Formula & Symmetry & System & Theory & Remark & Result \\
\hline
BiSbTe$_{3}$ & P2/m & Ti-on-Bi substitution & r2SCAN+rVV10 with HSE06 band edges & - & no-phonon line energy for electron trapping by the defect in charge state +1 0.33 eV; Franck-Condon shift d$_{FC}$ for capture of an electron by a center of charge +1 0.10 eV; luminescence peak if a centre of charge +1 captures an electron radiatively 0.23 eV; luminescence band width at 300 K for capture of an electron by the defect with charge +1 0.17 eV \\
Y$_{6}$SeO$_{12}$ & R$\bar{3}$ & N-on-O substitution, crystallographic site 18f, atomic coordinates (0.04, 0.18, 0.89) & r2SCAN with HSE06 band edges & - & ZPL energy for hole capture by the -1 charge state 2.14 eV; reorganisation energy λ for hole capture by a centre of charge -1 1.02 eV; mean energy of the phonons coupled to hole capture by a centre of charge -1 52 meV; lower bound on the Huang–Rhys factor S for hole capture in charge state -1 19.6; classical hole capture barrier from the configuration coordinate diagram (initial charge -1) 0.31 eV; PL band maximum ħω_max for radiative capture of a VBM hole in charge state -1 1.12 eV \\
Ta$_{6}$O$_{13}$(TeO$_{3}$)$_{2}$ & P6$_{3}$/m & Sb-on-Te substitution & r2SCAN+rVV10 with HSE06 band edges & - & no-phonon line energy for electron trapping by the defect in charge state 0 2.53 eV; Franck-Condon shift d$_{FC}$ for capture of an electron by a center of charge 0 1.09 eV; average vibrational quantum for electron capture by a centre of charge 0 70 meV; classical barrier height E$_{b}$ for radiationless electron capture at defect charge 0 0.48 eV; luminescence peak if a centre of charge 0 captures an electron radiatively 1.45 eV; luminescence band width at 300 K for capture of an electron by the defect with charge 0 0.69 eV \\
ZnAs$_{2}$ & P4$_{3}$2$_{1}$2 & Se-on-As substitution, 8b site (0.0, 0.98, 0.87) & r2SCAN with HSE06 band edges & - & ZPL energy for hole capture by the 0 charge state 1.19 eV; reorganisation energy λ for hole capture by a centre of charge 0 0.13 eV; mean energy of the phonons coupled to hole capture by a centre of charge 0 20 meV; lower bound on the Huang–Rhys factor S for hole capture in charge state 0 6.3; classical hole capture barrier from the configuration coordinate diagram (initial charge 0) 2.24 eV; PL band maximum ħω_max for radiative capture of a VBM hole in charge state 0 1.06 eV \\
Ba$_{3}$Y$_{2}$O$_{6}$ & I4/mmm & Zr-on-Y substitution & r2SCAN with HSE06 band edges & - & ZPL energy for hole capture by the 0 charge state 3.48 eV; reorganisation energy λ for hole capture by a centre of charge 0 0.80 eV; mean energy of the phonons coupled to hole capture by a centre of charge 0 54 meV; classical hole capture barrier from the configuration coordinate diagram (initial charge 0) 2.25 eV; PL band maximum ħω_max for radiative capture of a VBM hole in charge state 0 2.68 eV; emission FWHM at 300 K for hole capture in charge state 0 0.55 eV \\
ZnBe2S3 & Fdd2 & interstitial Be & r2SCAN with HSE06 band edges & - & ZPL energy for hole capture by the +1 charge state 3.23 eV; reorganisation energy λ for hole capture by a centre of charge +1 1.16 eV; mean energy of the phonons coupled to hole capture by a centre of charge +1 35 meV; lower bound on the Huang–Rhys factor S for hole capture in charge state +1 33.3; classical hole capture barrier from the configuration coordinate diagram (initial charge +1) 0.93 eV; PL band maximum ħω_max for radiative capture of a VBM hole in charge state +1 2.08 eV \\
olivine-type MgAl$_{2}$S$_{4}$ & - & N-on-S substitution, direct coordinates 0.42 0.25 0.29, Wyckoff symbol 4c & r2SCAN with HSE06 band edges & further charges may be stable & no-phonon line energy for electron trapping by the defect in charge state 0 3.11 eV; Franck-Condon shift d$_{FC}$ for capture of an electron by a center of charge 0 1.11 eV; average vibrational quantum for electron capture by a centre of charge 0 39 meV; lower bound to the Huang-Rhys S factor for electron capture at a centre in charge state 0 28.0; classical barrier height E$_{b}$ for radiationless electron capture at defect charge 0 0.91 eV; luminescence peak if a centre of charge 0 captures an electron radiatively 2.00 eV \\
CdBeSe$_{2}$ & Pna2$_{1}$ & Cd vacancy & r2SCAN with HSE06 band edges & - & no-phonon line energy for electron trapping by the defect in charge state -1 1.68 eV; Franck-Condon shift d$_{FC}$ for capture of an electron by a center of charge -1 0.34 eV; average vibrational quantum for electron capture by a centre of charge -1 43 meV; lower bound to the Huang-Rhys S factor for electron capture at a centre in charge state -1 7.9; classical barrier height E$_{b}$ for radiationless electron capture at defect charge -1 1.31 eV; luminescence peak if a centre of charge -1 captures an electron radiatively 1.34 eV \\
Ba$_{2}$ZnSi$_{2}$O$_{7}$ & C2/c & K-on-Ba substitution & r2SCAN with HSE06 band edges & further charges may be stable & no-phonon line energy for electron trapping by the defect in charge state 0 4.67 eV; Franck-Condon shift d$_{FC}$ for capture of an electron by a center of charge 0 1.05 eV; average vibrational quantum for electron capture by a centre of charge 0 68 meV; lower bound to the Huang-Rhys S factor for electron capture at a centre in charge state 0 15.6; classical barrier height E$_{b}$ for radiationless electron capture at defect charge 0 3.10 eV; luminescence peak if a centre of charge 0 captures an electron radiatively 3.61 eV \\
Mg$_{2}$GeO$_{4}$ & Imma & Al-on-Ge substitution & r2SCAN with HSE06 band edges & further charges may be stable & no-phonon line energy for electron trapping by the defect in charge state 0 3.13 eV; Franck-Condon shift d$_{FC}$ for capture of an electron by a center of charge 0 1.28 eV; average vibrational quantum for electron capture by a centre of charge 0 66 meV; lower bound to the Huang-Rhys S factor for electron capture at a centre in charge state 0 19.2; classical barrier height E$_{b}$ for radiationless electron capture at defect charge 0 0.67 eV; luminescence peak if a centre of charge 0 captures an electron radiatively 1.85 eV \\
Li$_{8}$TaNb$_{7}$O$_{24}$ & R3 & Ta vacancy & r2SCAN with HSE06 band edges & further charges may be stable & ZPL energy for hole capture by the -1 charge state 2.58 eV; reorganisation energy λ for hole capture by a centre of charge -1 1.84 eV \\
wurtzite AlN & P6$_{3}$mc & Al antisite on the N site & r2SCAN with HSE06 band edges & - & ZPL energy for hole capture by the +3 charge state 2.80 eV; reorganisation energy λ for hole capture by a centre of charge +3 0.98 eV; mean energy of the phonons coupled to hole capture by a centre of charge +3 62 meV; classical hole capture barrier from the configuration coordinate diagram (initial charge +3) 0.85 eV; PL band maximum ħω_max for radiative capture of a VBM hole in charge state +3 1.82 eV; emission FWHM at 300 K for hole capture in charge state +3 0.64 eV \\